Calculated properties

## orthorhombic Ag$_{2}$SrGeS$_{4}$ (space group I222)
phonons at Γ and the response to a field (r2SCAN) results
ε$_{s}$ (AMSET input): 13.1
effective polar-optical-phonon (POP) energy: 22 meV

## monoclinic HfTl$_{2}$Te$_{3}$ (space group P2$_{1}$/m)
phonons at Γ and the response to a field (r2SCAN+rVV10) results
ε$_{s}$ (AMSET input): 28.1
effective polar-optical-phonon (POP) energy: 14 meV

## NaAlSe2 (space group I4/mcm)
phonons at Γ and the response to a field (r2SCAN) results
ε$_{s}$ (AMSET input): 12.6
effective polar-optical-phonon (POP) energy: 23 meV

## orthorhombic ordered MgTe$_{0.75}$S$_{0.25}$ (space group Pmm2)
phonons at Γ and the response to a field (r2SCAN+rVV10) results
ε$_{s}$ (AMSET input): 7.2
effective polar-optical-phonon (POP) energy: 39 meV